Computed values

the gas-phase dissociative electron attachment e⁻ + ScCl2Br → ScClBr + Cl⁻ was studied in CCSD(T)//ωB97X-D3(BJ) (remark: not checked against measurements), where its thermochemical threshold energy at 0 K equals 1.88 eV. magnesium-doped Hf0.5Zr0.5O2, monoclinic P21/c polymorph, 9.38% cation-site substitution, 4.69% of O sites vacant as compensation (zero stress, one Zr15Hf14Mg3O61 special quasirandom structure (SQS)) was studied in DFT (PBEsol) (remark: not checked against measurements), where its mean optical permittivity equals 4.89. Mn on Mg's site in MgO (Fm-3m) (charge +2, 3 unpaired electrons, no free-carrier scattering) was studied in r2SCAN + T-matrix and Boltzmann transport (remark: this method missed its lab check on dopants that give free carriers; the defect's scattering is probably a little low; leaves out scattering by the defect's spin or reorientation), where its lattice thermal conductivity at 300 K (1e17 defects/cm³) equals 53.8 W/(m K), its lattice thermal conductivity at 300 K (1e18 defects/cm³) equals 53.6 W/(m K), its lattice thermal conductivity at 300 K (1e19 defects/cm³) equals 52.5 W/(m K), its lattice thermal conductivity at 300 K (1e20 defects/cm³) equals 44.5 W/(m K) and its lattice thermal conductivity at 300 K (1e21 defects/cm³) equals 26.0 W/(m K). the aqueous oxidation of the Ge-Si bond of Ge(OSiH3)3-SiH3 (a cluster model of SiGe under its native oxide) by H2O2 (3 further explicit waters, etchant at 1 mol/L, multistep oxidation) was studied in ωB97M-V/SMD//B3LYP-D4 (remark: this method missed its lab check), where its electronic energy of the reactant complex relative to the separated reactants equals -38.2 kJ/mol, its electronic energy of the first transition state relative to the separated reactants (Si-O forms and H transfer) equals -0.7 kJ/mol, its electronic energy of the first intermediate relative to the separated reactants (with the bond whole) equals -2.2 kJ/mol, its electronic energy of the second transition state relative to the separated reactants (Ge-Si breaks) equals 17.9 kJ/mol, its electronic energy of the second intermediate relative to the separated reactants (with the bond broken and nothing in its place) equals -59.7 kJ/mol and its electronic energy of the third transition state relative to the separated reactants (Ge-O forms, O-O breaks and H transfer) equals 0.6 kJ/mol. the third intermediate in the aqueous cleavage of the Si-N bond of Si(NH2)2(OH)-NHSiH3 (a cluster model of silicon nitride) by HF with H3O⁺ (3 further explicit waters, etchant at 1 mol/L, its parts already together, associative path; at this point: adduct) was studied in ωB97M-V/SMD//B3LYP-D4, where its Si-N Wiberg bond order (bond to the leaving group) equals 0.64, its intrinsic atomic orbital charge on the central Si equals 1.81 e, its intrinsic atomic orbital charge on the leaving N equals -1.17 e and its Si-F Wiberg bond order (new bond) equals 0.50. bcc Mo(110) roughened by 0.25 monolayer of its own atoms on random lattice sites (2 structures sampled and averaged, surface repeat unit of 112 Å²) was studied in r2SCAN + Boltzmann transport (remark: this method missed its lab check), where its diffuseness 1 - p of electron scattering (share of drift momentum lost, 0 if specular) equals 0.728, its added resistivity times thickness per surface of a thick film (averaged over current directions) equals 7.67 μΩ cm nm, its added resistivity times thickness per surface of a thick film (current along [001]) equals 9.07 μΩ cm nm and its added resistivity times thickness per surface of a thick film (current along [1-10]) equals 6.27 μΩ cm nm. about 5 Å of melt-quenched TaN sandwiched between fcc Rh(111) contacts (energy minimum of 3 small configurations, bottom-up stacking, close-packed rows parallel, lead orientations aligned) was studied in LAK + Landauer transport (remark: the same calculation in r2SCAN missed its lab check on sharp joins of pure metals; a learned potential made the glass), where its specific resistance equals 3.66 fΩ m², its mean electron reflection probability equals 89.2 % and its Landauer conductance per area equals 0.2433 ×10¹⁵ S/m². Within r2SCAN+rVV10, bis(1-dimethylamino-2-methyl-2-propoxo)nickel adsorbed on bare Cu(111) (molecularly adsorbed at 0.67 per nm²) (remark: partly dissociated, with a bond stretched by over 18%) is found to have a deformation energy of the surface of 0.24 eV, a deformation energy of the adsorbate of 3.79 eV, an interaction energy of the deformed adsorbate and surface of -5.80 eV and a nonlocal dispersion term of the adsorption energy of -1.25 eV. Within transition-state theory on optB88-vdW//r2SCAN+rVV10 (no better than guessing on published processes), the initial uptake of tricarbonyl(1,3-cyclohexadiene)ruthenium after the inhibitor trimethoxy(propyl)silane (100 Pa; a layer with a one-molecule gap in each cell wherever it stays) on clean Ru(0001) compared with amorphous SiO2 with an OH density of 4.1 nm⁻² (P_prec = 10 Pa) (remark: r2SCAN+rVV10 missed its lab check on sticking probabilities; first steps on ideal surfaces, not a film's selectivity; one patch of a glass that a learned potential made; the limits are for a further step that takes 1 s or no time; the slab has a lower form; this approach missed its lab check on selectivity; uptake on Ru(0001) may be too high; uptake on SiO2 may be too low) is found to have a lower limit of log10 of the uptake rate on Ru(0001) over that on SiO2 (150 °C) of 1.5 and a upper limit of log10 of the uptake rate on Ru(0001) over that on SiO2 (150 °C) of 10.0. Within r2SCAN-D4/SMD//B3LYP-D4 with no outer waters and a literature proton hydration energy, the reaction [Ni(OH)2(H2O)4]⁺(aq) ⇌ [Ni(OH)3(H2O)3](aq) + H⁺(aq) (remark: the same calculation in ωB97M-V/SMD missed its lab check; the method's mean absolute error on like measurements is 4.0 log units) is found to have a pKa at 25 °C of 4.9. Within hybrid DFT (HSE06), the (V(In)–V(O)) defect complex in InGaZnO4 (indium gallium zinc oxide) (P2/m) (Ga and Zn ordered in rows, charge 0, spin 1/2, on the In site with 6 O at a mean 2.19 Å and the O site with 3 In and 1 Zn at a mean 2.12 Å, about Cs symmetry, nucleus: Ga with 5 O at 1.87 to 2.16 Å, 3.71 Å from the atom with the most spin, mean of 2 alike) is found to have a quadrupole coupling eQVzz/h of ⁶⁹Ga of 9.29 MHz, a field-gradient asymmetry η of 0.45 and a net spin on the atom (in its Voronoi cell) of -0.001 electrons. Within PBE0-D3(BJ)//ωB97X-D3(BJ), the gas-phase ion-pair formation e⁻ + SnCl3(dmae) → SnCl3⁻ + dmae⁺ (rearranged) + e⁻ (dmae: 2-dimethylaminoethoxo) (remark: not checked against measurements) is found to have a thermochemical threshold energy at 0 K of 4.49 eV.